Computed values

We ran PBEsol on Janus monolayer SnGeSe2 of SnS type with Ge–Se in the top sublayer and Sn–Se in the bottom sublayer (structure relaxed starting from a polar configuration) (remark: not checked against measurements) and found that its lattice constant along the armchair direction is 4.247 angstrom, its lattice parameter in the zigzag direction is 4.073 angstrom, its thickness between the outermost atomic planes is 2.68 angstrom, its metal off-centring along the armchair axis is 0.259 angstrom, its in-plane polarization P_2D is 252 pC/m and its electrostatic potential difference (top vacuum minus bottom vacuum) is -0.395 V.
When an SnS-type monolayer of SnSiSeTe (Si and Te above, Sn and Se below) (relaxed from a polar start) is calculated with r2SCAN+rVV10 (remark: not checked against measurements; another form is lower than the polar one), the lattice constant along the armchair direction is 4.471 angstrom, the lattice parameter in the zigzag direction is 4.108 angstrom, the thickness between the outermost atomic planes is 2.86 angstrom, the metal off-centring along the armchair axis is 0.386 angstrom and the electrostatic potential difference (top vacuum minus bottom vacuum) is -0.592 V.